DFT results

At the GGA-PBEsol level, DyScRhAg (F-43m, no. 216) shows a shear modulus μ of 26 GPa and a Young's modulus of elasticity of 72 GPa.
At the r²SCAN level, TiPdPb(011) surface (Fmm2, no. 42) (remark: may be polar) shows a specific surface energy of 1.35 J/m2.
According to r²SCAN, CdZn3S4 (P-43m) has a maximum electromechanical coupling coefficient k_t² of 0.5 %, a maximum longitudinal piezoelectric strain coefficient of 2.6 pC/N, a largest e<sub>33</sub> over all crystal orientations of 0.21 C/m2, a highest e<sub>31</sub>,f of a substrate-clamped film of 0.18 C/m2, a maximum longitudinal piezoelectric voltage coefficient of 33.4 mV m/N and a highest thin-film figure of merit for energy harvesting (e31,f²/ε) of 0.4 GPa.
According to GGA-PBEsol, Li<sub>2</sub>Y<sub>2</sub>MgHfZr<sub>3</sub>N<sub>8</sub> (P3m1, no. 156) has a shear modulus μ of 137 GPa and a Young's modulus of elasticity of 329 GPa.
At the r2SCAN+rVV10 level, Cu<sub>8</sub>H (P-3m1, no. 164) shows a D<sub>calc</sub> of 9.10 g cm⁻³, a signed distance to the hull of all other phases (positive above) of 45 meV/atom, a cohesive energy (E<sub>coh</sub>) of 3.88 eV atom⁻¹ and an electronic density of states at the Fermi level N(E<sub>F</sub>) of 0.26 per eV per atom.
According to HSE, Ru<sub>2</sub>OsAl<sub>6</sub> (C222, no. 21) has a volume per atom of 13.7 Å³/atom.
At the r2SCAN+rVV10 level, PbAs<sub>2</sub>Po<sub>4</sub>(001) surface (C2/m, no. 12) shows a specific surface energy of 0.26 J/m2.
At the Boltzmann equation in r2SCAN level, LiScTi<sub>2</sub>O<sub>6</sub> (R3, no. 146) (temperature: 300) shows a κ<sub>l</sub>,avg at T = 300 K (r²SCAN) of 5.5 W m-1 K-1, a r2SCAN BTE phonon thermal conductivity κ<sub>ph</sub> in the direction of poorest heat conduction at 300 K of 4.93 W m-1 K-1, a ratio of κ<sub>L</sub> in the most conductive direction to that in the least conductive at 300 K (Boltzmann transport, r²SCAN) of 1.18, an average phonon linewidth-to-frequency ratio at 300 K from the Boltzmann transport equation with r2SCAN of 2.92 % and a wave-like tunneling fraction of the lattice thermal conductivity at 300 K from the Boltzmann transport equation with r2SCAN of 10.76 %.
According to r²SCAN, Y<sub>4</sub>Pt<sub>4</sub>O<sub>13</sub>(011) surface (Imm2, no. 44) (remark: may be polar) has a specific surface energy of 1.35 J/m2.
According to r2SCAN+rVV10, Ca<sub>2</sub>Cu<sub>2</sub>OI<sub>5</sub> (C2/m, no. 12) has a D<sub>calc</sub> of 4.74 g cm⁻³, a signed distance to the hull of all other phases (positive above) of 132 meV/atom and a cohesive energy (E<sub>coh</sub>) of 3.47 eV atom⁻¹.
At the r2SCAN with the coupling to phonons level, TiNb4Al (P4/mmm) (spin-orbit: if heavy) shows a Sommerfeld coefficient γ (r2SCAN, SOC-corrected where applicable) of 26.28 mJ/(mol K²).
At the HSE level, K3Zn7TlSn6Sb10 (R3c) shows a calculated minimum direct band gap of 0.85 eV, a D<sub>calc</sub> of 5.41 g cm⁻³ and a signed distance to the hull of all other phases (positive above) of 35 meV/atom.